Calculations on Cu2In2O5 (No. 13) with r2SCAN shifted to the HSE06 gap yield a refractive index at 589 nm (along b) of 2.13, a refractive index at 589 nm (at 11° from a) of 2.29 and a refractive index at 589 nm (at 12° from c) of 2.29.

Calculations on FeIn2AlO6 (R3) with r2SCAN+U shifted to the HSE06 gap yield a refractive index at 589 nm (across c) of 2.11 and a refractive index at 589 nm (along c) of 2.04.

Calculations on CuS2O6F2 (copper(II) fluorosulfate) (No. 2) with r2SCAN+rVV10 shifted to the HSE06 gap yield a refractive index at 589 nm (at 20° from c) of 1.51, a refractive index at 589 nm (at 55° from b) of 1.59 and a refractive index at 589 nm (at 22° from a) of 1.63.

With r2SCAN shifted to the HSE06 gap, we obtain for F7K2N (No. 2) a refractive index at 589 nm (at 25° from a) of 1.34, a refractive index at 589 nm (along c) of 1.34 and a refractive index at 589 nm (perpendicular to the ac plane) of 1.56.

Calculations on Pb3VCl8 (C222) with r2SCAN+U+rVV10 shifted to the HSE06 gap yield a refractive index at 589 nm (along a) of 2.03, a refractive index at 589 nm (along b) of 1.98 and a refractive index at 589 nm (along c) of 2.09.

With r2SCAN shifted to the HSE06 gap + SOC, we obtain for Bi2Cl9CsRb2 (No. 164) a refractive index at 589 nm (across c) of 2.05 and a refractive index at 589 nm (along c) of 2.07.

With r2SCAN shifted to the HSE06 gap, we obtain for (H3O)BePO4 (Pna21) a refractive index at 589 nm (along a) of 1.59, a refractive index at 589 nm (along b) of 1.54 and a refractive index at 589 nm (along c) of 1.55.

Calculations on Ca2MnO8Ta2 (No. 15) with r2SCAN+U shifted to the HSE06 gap yield a refractive index at 589 nm (at 26° from a) of 2.01, a refractive index at 589 nm (along b) of 2.05 and a refractive index at 589 nm (at 28° from c) of 2.06.

Calculations on Er-211 (Er211) with r2SCAN shifted to the HSE06 gap yield a refractive index at 589 nm (along a) of 2.08, a refractive index at 589 nm (along b) of 2.07 and a refractive index at 589 nm (along c) of 1.98.

Calculations on C17H13ClN2O (P-1) with r2SCAN+rVV10 shifted to the HSE06 gap yield a refractive index at 589 nm (at 50° from b) of 1.70, a refractive index at 589 nm (at 19° from c) of 1.96 and a refractive index at 589 nm (at 23° from a) of 2.13.

With r2SCAN shifted to the HSE06 gap, we obtain for PbZrO4 (I41/a) a refractive index at 589 nm (across c) of 2.51 and a refractive index at 589 nm (along c) of 2.31.

With r2SCAN+rVV10 shifted to the HSE06 gap, we obtain for Cd2Rb2S4Sr (No. 12) a refractive index at 589 nm (at 8° from c) of 2.13, a refractive index at 589 nm (along b) of 2.17 and a refractive index at 589 nm (nearly perpendicular to the bc plane) of 2.19.

With r2SCAN+rVV10 shifted to the HSE06 gap, we obtain for AcKSSe (No. 160) a refractive index at 589 nm (across c) of 2.26 and a refractive index at 589 nm (along c) of 2.14.

With r2SCAN+rVV10 shifted to the HSE06 gap, we obtain for Fr2GaNaP2 (No. 72) a refractive index at 589 nm (along a) of 3.14, a refractive index at 589 nm (along b) of 3.07 and a refractive index at 589 nm (along c) of 3.31.

Calculations on Ba6Co25S27 (No. 2) with r2SCAN shifted to the HSE06 gap yield a refractive index at 589 nm (at 25° from a) of 2.87, a refractive index at 589 nm (at 9° from b) of 3.26 and a refractive index at 589 nm (at 24° from c) of 3.27.

With r2SCAN+rVV10 shifted to the HSE06 gap, we obtain for Ba2Sr3As4 (P21/c) a refractive index at 589 nm (nearly perpendicular to the bc plane) of 3.17, a refractive index at 589 nm (at 7° from c) of 3.31 and a refractive index at 589 nm (along b) of 3.41.

Calculations on KBaSiO3(OH) (P21) with r2SCAN shifted to the HSE06 gap yield a refractive index at 589 nm (perpendicular to the bc plane) of 1.63, a refractive index at 589 nm (along b) of 1.64 and a refractive index at 589 nm (along c) of 1.64.

Calculations on Cd2CuF8 (No. 12) with r2SCAN shifted to the HSE06 gap yield a refractive index at 589 nm (at 19° from a) of 2.51, a refractive index at 589 nm (along b) of 2.15 and a refractive index at 589 nm (at 39° from c) of 2.41.

Calculations on MgV2O6 (C2/m) with r2SCAN shifted to the HSE06 gap yield a refractive index at 589 nm (at 16° from c) of 2.06, a refractive index at 589 nm (along b) of 2.06 and a refractive index at 589 nm (at 25° from a) of 2.20.

Calculations on BaGe6N8 (Imm2) with r2SCAN shifted to the HSE06 gap yield a refractive index at 589 nm (along a) of 2.24, a refractive index at 589 nm (along b) of 2.28 and a refractive index at 589 nm (along c) of 2.23.

With r2SCAN shifted to the HSE06 gap, we obtain for Ba2ScHO3 (I4mm) a refractive index at 589 nm (across c) of 2.00 and a refractive index at 589 nm (along c) of 2.03.

With r2SCAN shifted to the HSE06 gap, we obtain for GdKO2 (No. 166) a refractive index at 589 nm (across c) of 1.90 and a refractive index at 589 nm (along c) of 1.81.

With r2SCAN shifted to the HSE06 gap, we obtain for alunite (Al3H6KO14S2) a refractive index at 589 nm (across c) of 1.59 and a refractive index at 589 nm (along c) of 1.60.

Calculations on Rb2TlCaCl5 (P4/mmm) with r2SCAN+rVV10 shifted to the HSE06 gap yield a refractive index at 589 nm (across c) of 1.69 and a refractive index at 589 nm (along c) of 1.71.

With r2SCAN+rVV10 shifted to the HSE06 gap, we obtain for ZnMn2O8 (P-3) a refractive index at 589 nm (across c) of 2.63 and a refractive index at 589 nm (along c) of 2.69.

Calculations on NaPuS4Si (No. 2) with r2SCAN shifted to the HSE06 gap yield a refractive index at 589 nm (at 27° from c) of 2.10, a refractive index at 589 nm (at 24° from b) of 2.20 and a refractive index at 589 nm (at 6° from a) of 2.24.

With r2SCAN+rVV10 shifted to the HSE06 gap, we obtain for AsBa2CdP (No. 36) a refractive index at 589 nm (along a) of 3.80, a refractive index at 589 nm (along b) of 3.54 and a refractive index at 589 nm (along c) of 3.57.

With r2SCAN shifted to the HSE06 gap, we obtain for F6PdRu (No. 148) a refractive index at 589 nm (across c) of 2.15 and a refractive index at 589 nm (along c) of 2.28.

With r2SCAN+rVV10 shifted to the HSE06 gap, we obtain for C8H11NO7 (No. 2) a refractive index at 589 nm (at 15° from a) of 1.52, a refractive index at 589 nm (at 24° from b) of 1.96 and a refractive index at 589 nm (at 49° from c) of 2.04.

With r2SCAN shifted to the HSE06 gap, we obtain for La2SnF8 (C2/m) a refractive index at 589 nm (at 49° from a) of 1.73, a refractive index at 589 nm (at 27° from c) of 1.75 and a refractive index at 589 nm (along b) of 1.75.

With r2SCAN shifted to the HSE06 gap, we obtain for GdO8RbSe2 (No. 12) a refractive index at 589 nm (along b) of 1.62, a refractive index at 589 nm (perpendicular to the bc plane) of 1.62 and a refractive index at 589 nm (along c) of 1.65.

With r2SCAN+rVV10 shifted to the HSE06 gap, we obtain for BiCs3O4 (No. 44) a refractive index at 589 nm (along a) of 1.83, a refractive index at 589 nm (along b) of 1.84 and a refractive index at 589 nm (along c) of 1.87.